Simulation summary

Task: estimate the r²SCAN result for InGa2 in Cmmm.
Answer: formation energy from the elements 0.12 eV/atom